Calculated properties

MACE-MPA-0 (machine-learned potential) gives a neutral V_Zn center (site 4 of 4) in ordered Mg0.2Zn0.8O [R3m, rhombohedral] (pure-element reservoirs, 30-atom supercell) a formation enthalpy of 4.70 eV.

r2SCAN+rVV10 gives a neutral O_i center in CsFeS2 [Imm2, orthorhombic] (pure-element reservoirs, 32-atom supercell) (remark: doubtful: it includes the strain energy of another functional's geometry) a formation enthalpy of -0.72 eV.